Computed values

* Ta–O bond cleavage in TaO(OH)2-OTaO(OH)2 (a cluster model of Ta2O5) by H2PO4⁻ in aqueous solution, 3 further explicit waters, etchant at 1 mol/L, an alternative to the lowest path found, a path on which the metal first binds the new group: r2SCAN-D4/SMD//B3LYP-D4 (remark: this method missed its lab check; rough, as a constrained structure stands in for a saddle; the metal has fewer neighbors than in many solids, so may react far more easily than its film; the metal may hold too few waters; ωB97M-V's barriers on metals are below measured ones; forms with a further bridge, which can be much lower, were left out) Gibbs free energy barrier at 25 °C (largest rise from the reactants or any preceding minimum) 68.1 kJ/mol
* monoclinic IGZO (P2/m), Ag at the Ga position, Ga and Zn ordered in rows, charge +1, spin 1/2, about Cs symmetry, nucleus: O with 2 Zn at 1.99 to 2.00 Å, 1 Ga at 2.14 Å and 1 Ag at 2.25 Å, with the most spin: PBEsol on HSE06 geometries isotropic hyperfine parameter a for ¹⁷O -19.2 MHz, uniaxial hyperfine constant b of the oxygen-17 nucleus (A∥ = a + 2b) -53.8 MHz, quadrupolar coupling constant χ of oxygen-17 -6.59 MHz, atomic spin population (Voronoi partitioning) 0.354 electrons
* HfAl (Cmcm), interstitial Hf: r²SCAN (remark: not checked against measurements; its lowest form is Hf on Al's site plus Al interstitial) effective formation energy at 300 °C and exact stoichiometry 4.06 eV, E_bind (positive means attraction) for Hf on Al's site and Al interstitial 0.57 eV
* amorphous In-Ga-Zn oxide (In:Ga:Zn = 2:2:1), O atom (neighbours Ga at 1.87 Å (which has 4 O), Zn at 2.03 Å (4 O), In at 2.26 Å (6 O), In at 2.61 Å (6 O)), defect-free, quenched sample 8: HSE06 ΔSCF on r2SCAN geometries (remark: not checked against measurements; a learned potential made the glass) ΔE_B(O 1s) with respect to the pristine-film O average -0.42 eV